DFT results

| Formula | Space group | System | Method | Remark | Result |
|---|---|---|---|---|---|
| RbNaS (100) | #129 | half a layer of RbNaS termination above RbNaS | r2SCAN+rVV10 | - | filled surface states above valence top 0.71 eV; empty surface states below conduction bottom 0.58 eV; tensile surface stress averaged over directions 0.0 N/m |
| AgAlSiSe4 | I-4 | Se on Si's site, in the growth that favours it most | r2SCAN+rVV10 with HSE06 band edges | further charges may be stable | formation energy with Fermi level at valence band top (charge +2) 1.81 eV; formation energy with Fermi level at valence band top (charge 0) 1.58 eV; formation energy with Fermi level at valence band top (charge -1) 3.22 eV; formation energy with Fermi level at valence band top (charge -2) 5.35 eV; formation energy with Fermi level at valence band top (charge -3) 8.23 eV; formation energy with Fermi level at valence band top (charge -4) 11.31 eV |
| diamond (carbon) | - | substitutional Na impurity | DD-RSH-CAM | - | transition level above valence band (-2/-3) 5.05 eV; transition level below conduction band (-2/-3) 0.53 eV |
| CaAl2Si2-type BaMg2As2 | - | O-on-As substitution | r2SCAN+rVV10 with HSE06 band edges | - | unpaired electrons (charge +1) 0.00; unpaired electrons (charge 0) 1 |
| Ca3CrN3 | Cmcm | (001) surface, ending in Ca3CrN3 over Ca3CrN3 | DFT-r2SCAN | - | outer atoms move out from slab middle (Ca) -0.01 Å; outer atoms move out from slab middle (Cr) -0.05 Å; outer atoms move out from slab middle (N) -0.07 Å |
| C15H15NSe2 | #2 | C monovacancy, site 2i at 0.19 0.49 0.4, in equilibrium with the phases into which the crystal would decompose | r2SCAN+rVV10 with HSE06 band edges | - | formation energy with Fermi level at valence band top (charge +2) -0.66 eV; formation energy with Fermi level at valence band top (charge +1) 0.48 eV; formation energy with Fermi level at valence band top (charge 0) 0.08 eV |
| Cu2ZnGeTe4 | #82 | antisite Ge on the Zn sublattice, in the growth that favours it most | r2SCAN+rVV10 with HSE06 band edges | further charges may be stable | formation energy with Fermi level in mid gap 0.95 eV |
| Zn0.125Mg0.875GeO3 | R-3 | random alloy | DFT-HSE06 | - | calculated band gap 5.62 eV |